Calculated properties

## (110) NaCo₉Si₄ surface in I4/mcm
r2SCAN meta-GGA results
surface energy per unit area: 1.90 J m⁻²